Q: What does HISS+SOC give for the (10-11) facet of LaC8 (space group P6/mmm, No. 191) (9.5 Å film) (remark: doubtful: it includes the strain energy of another functional's geometry)?
A: The surface energy is 1.67 J m⁻².

Q: What does PET-MAD-S 1.6 (machine-learned potential) give for the (010) facet of Sc6Se2S3 (space group C2/m, No. 12) (16.4 Å film)?
A: The surface energy is 1.08 J m⁻².